Computed values

crystal  case  theory  remark  energy of the substitutional Th above the most stable state of Th there [eV]  energy of the pair of substitutional Th and a vacancy on Ir sites above the most stable state of Th there [eV]
Th diffusion along the coincidence interface of Ir(111) with bcc Ta(110)  coincidence lattice with 6:5 surface cells, θ = 19.5°, ε(Ta) = 0.8%, -1.3%  RPBE  the same calculation in r2SCAN missed its lab check; an idealized interface  0.00  0.01